First-principles data

Calculations on BiHfPZr (No. 164) with r2SCAN yield an imaginary part of the dielectric constant due to interband transitions at 3 eV of 17 and an imaginary part of the dielectric constant due to interband transitions at 5 eV of 9.0. With r²SCAN+rVV10, we obtain for Bi2CaHf (No. 166) an imaginary part of the dielectric constant due to interband transitions at 3 eV of 12 and an imaginary part of the dielectric constant due to interband transitions at 5 eV of 8.5. Calculations on GeIr2Zn (No. 123) with r2SCAN yield an imaginary part of the dielectric constant due to interband transitions at 0.5 eV of 32, an imaginary part of the dielectric constant due to interband transitions at 0.75 eV of 26, an imaginary part of the dielectric constant due to interband transitions at 1 eV of 28, an imaginary part of the dielectric constant due to interband transitions at 1.25 eV of 26, an imaginary part of the dielectric constant due to interband transitions at 1.5 eV of 22 and an imaginary part of the dielectric constant due to interband transitions at 2 eV of 18. With r2SCAN, we obtain for ScRuZn2 (I4/mmm) an imaginary part of the dielectric constant due to interband transitions at 0.5 eV of 7.7, an imaginary part of the dielectric constant due to interband transitions at 0.75 eV of 4.4, an imaginary part of the dielectric constant due to interband transitions at 1 eV of 4.0, an imaginary part of the dielectric constant due to interband transitions at 1.25 eV of 6.9, an imaginary part of the dielectric constant due to interband transitions at 1.5 eV of 13 and an imaginary part of the dielectric constant due to interband transitions at 2 eV of 15. Calculations on V2Ni (Fmmm) with r2SCAN yield an imaginary part of the dielectric constant due to interband transitions at 0.5 eV of 75, an imaginary part of the dielectric constant due to interband transitions at 0.75 eV of 56, an imaginary part of the dielectric constant due to interband transitions at 1 eV of 55, an imaginary part of the dielectric constant due to interband transitions at 1.25 eV of 52, an imaginary part of the dielectric constant due to interband transitions at 1.5 eV of 39 and an imaginary part of the dielectric constant due to interband transitions at 2 eV of 25. With r²SCAN+rVV10, we obtain for BaSrPd (P3m1) an imaginary part of the dielectric constant due to interband transitions at 0.5 eV of 49, an imaginary part of the dielectric constant due to interband transitions at 0.75 eV of 30, an imaginary part of the dielectric constant due to interband transitions at 1 eV of 22, an imaginary part of the dielectric constant due to interband transitions at 1.25 eV of 16, an imaginary part of the dielectric constant due to interband transitions at 1.5 eV of 15 and an imaginary part of the dielectric constant due to interband transitions at 2 eV of 8.8. With r2SCAN, we obtain for Y3Ge2 (P4/mbm) an imaginary part of the dielectric constant due to interband transitions at 0.5 eV of 23, an imaginary part of the dielectric constant due to interband transitions at 0.75 eV of 26, an imaginary part of the dielectric constant due to interband transitions at 1 eV of 23, an imaginary part of the dielectric constant due to interband transitions at 1.25 eV of 17, an imaginary part of the dielectric constant due to interband transitions at 1.5 eV of 17 and an imaginary part of the dielectric constant due to interband transitions at 2 eV of 16. With r2SCAN, we obtain for Al2SiSnSr (No. 156) an imaginary part of the dielectric constant due to interband transitions at 3 eV of 28 and an imaginary part of the dielectric constant due to interband transitions at 5 eV of 7.5. Calculations on AuBiCu4 (No. 216) with r2SCAN yield an imaginary part of the dielectric constant due to interband transitions at 0.5 eV of 77, an imaginary part of the dielectric constant due to interband transitions at 0.75 eV of 101, an imaginary part of the dielectric constant due to interband transitions at 1 eV of 88, an imaginary part of the dielectric constant due to interband transitions at 1.25 eV of 32, an imaginary part of the dielectric constant due to interband transitions at 1.5 eV of 17 and an imaginary part of the dielectric constant due to interband transitions at 2 eV of 17. Calculations on Ca3Ir4Sn4 (No. 217) with r2SCAN yield an imaginary part of the dielectric constant due to interband transitions at 0.5 eV of 70, an imaginary part of the dielectric constant due to interband transitions at 0.75 eV of 22, an imaginary part of the dielectric constant due to interband transitions at 1 eV of 10, an imaginary part of the dielectric constant due to interband transitions at 1.25 eV of 26, an imaginary part of the dielectric constant due to interband transitions at 1.5 eV of 13 and an imaginary part of the dielectric constant due to interband transitions at 2 eV of 11. Calculations on Au5CuMg4 (No. 123) with r2SCAN yield an imaginary part of the dielectric constant due to interband transitions at 0.5 eV of 82, an imaginary part of the dielectric constant due to interband transitions at 0.75 eV of 35, an imaginary part of the dielectric constant due to interband transitions at 1 eV of 29, an imaginary part of the dielectric constant due to interband transitions at 1.25 eV of 27, an imaginary part of the dielectric constant due to interband transitions at 1.5 eV of 24 and an imaginary part of the dielectric constant due to interband transitions at 2 eV of 9.8. With r2SCAN, we obtain for YTaFe4 (F-43m) an imaginary part of the dielectric constant due to interband transitions at 3 eV of 19 and an imaginary part of the dielectric constant due to interband transitions at 5 eV of 5.9. Calculations on Au3Pt2Sc3 (No. 189) with r2SCAN yield an imaginary part of the dielectric constant due to interband transitions at 3 eV of 10 and an imaginary part of the dielectric constant due to interband transitions at 5 eV of 9.3. Calculations on CuAsF6 (Fm-3m) with r2SCAN yield an imaginary part of the dielectric constant due to interband transitions at 0.5 eV of 3.8, an imaginary part of the dielectric constant due to interband transitions at 0.75 eV of 3.2, an imaginary part of the dielectric constant due to interband transitions at 1 eV of 3.1, an imaginary part of the dielectric constant due to interband transitions at 1.25 eV of 3.3, an imaginary part of the dielectric constant due to interband transitions at 1.5 eV of 4.1 and an imaginary part of the dielectric constant due to interband transitions at 2 eV of 4.2. With r2SCAN, we obtain for LaMg2Pt (Cmcm) an imaginary part of the dielectric constant due to interband transitions at 0.5 eV of 57, an imaginary part of the dielectric constant due to interband transitions at 0.75 eV of 45, an imaginary part of the dielectric constant due to interband transitions at 1 eV of 32, an imaginary part of the dielectric constant due to interband transitions at 1.25 eV of 22, an imaginary part of the dielectric constant due to interband transitions at 1.5 eV of 21 and an imaginary part of the dielectric constant due to interband transitions at 2 eV of 22. Calculations on Cu2In2La (No. 12) with r2SCAN yield an imaginary part of the dielectric constant due to interband transitions at 3 eV of 12 and an imaginary part of the dielectric constant due to interband transitions at 5 eV of 7.4.